DFT results

RbZnAuTe2 [Cmme], under biaxial strain of -1.2% in the (010) plane by DFT-HSE06 -> d_max from Au to its first coordination shell 2.590 Å, perpendicular strain ε_⊥ along the (010) normal 1.001 %